{"compound": "GeI2", "system": "neutral Vac_{I} in a sheet, 36-atom host supercell", "method": "rSCAN", "electron affinity (EA) [eV]": 4.36}
{"compound": "GaP", "system": "Cd_{Ga}, on 1 of 16 sublattice sites", "experiment": "undoped GaP (zincblende, F-43m): band gap 2.25 eV (indirect)", "method": "DFT (PBEsol)", "computed maximum gap around the Fermi energy [eV]": 1.371, "computed gap between the highest occupied and lowest unoccupied levels [eV]": 0.000}
{"compound": "orthorhombic NiTiSi2", "space_group": "Pmn21, orthorhombic", "method": "DFT-LDA", "DOS within ~0.2 eV of EF [states/eV per atom]": 0.371}
{"compound": "monoclinic GaInSe2", "space_group": "Cm, monoclinic", "system": "2D form, N = 2 layers", "method": "PBE+D3(BJ)", "cleavage energy [J m-2]": 0.31}
{"compound": "orthorhombic W3V(010)", "space_group": "Cmmm, orthorhombic", "system": "d_slab = 8.9 Å", "method": "WC", "DOS within ~0.2 eV of EF [states/eV per atom]": 0.797}
{"compound": "Bi3SbSe4Te2", "system": "2D form", "method": "WC", "remark": "doubtful: it includes the strain energy of another functional's geometry", "formation energy from the elements [eV per atom]": -0.27}
{"compound": "orthorhombic Zr3CN2(010)", "space_group": "Immm, orthorhombic", "system": "d_slab = 4.6 Å", "method": "r2SCAN meta-GGA", "work function Φ [eV]": 2.23}
{"compound": "PbSiCTe", "system": "neutral Vac_{Pb} in a sheet, 36-atom host supercell", "method": "HSE06 hybrid DFT", "remark": "doubtful: the step to a band edge, which was taken from another method's bands, may not hold here", "E_vac − E_VBM [eV]": 4.59}